When a single layer of In₂S₃ adopting an α-In₂Se₃-type lattice (at +1% biaxial strain, in a form with sixfold metals and the middle anion off-centre, on the polar form's lattice) is calculated with r2SCAN+rVV10 (remark: not checked against measurements), the energy relative to the polar form is 2.90 meV per 5-atom cell.
When an α-In2Se3-type monolayer of Al2SeTe2 (Se-Al-Te-Al-Te from the bottom) (the polar form is the one with its fourfold metal below, in a form with sixfold metals and the middle anion off-centre, on its own relaxed lattice) is calculated with DFT (PBEsol) (remark: not checked against measurements; rough, as the gap is nearly or fully closed; the gap closes away from the polar form, so it's sensitive to the k-mesh), the energy relative to the polar form is -26.51 meV per 5-atom cell.
We ran DFT-LDA on α-In₂Se₃-type monolayer In₂SeTe₂ (Te-In-Se-In-Te, bottom to top) (in a form that is polar, but stacked as AbBaC, on the polar form's lattice) (remark: not checked against measurements; the gap closes away from the polar form, so it's sensitive to the k-mesh) and found that its energy relative to the polar form is 19.16 meV per 5-atom cell.
We ran DFT (PBEsol) on an α-In2Se3-type monolayer of AlInS3 (S-Al-S-In-S from the bottom) (the polar form is the one with its fourfold metal below, in a form with sixfold metals and the middle anion off-centre, on the polar form's lattice) (remark: not checked against measurements) and found that its energy relative to the polar form is 79.97 meV per 5-atom cell.
When α-In₂Se₃-type monolayer Ga₂S₂Se (S-Ga-Se-Ga-S, bottom to top) (octahedral-metal form with centred middle anion (AbCaB), at the polar phase's lattice) is calculated with r2SCAN meta-GGA (remark: not checked against measurements), the energy relative to the polar form is 365.54 meV per 5-atom cell.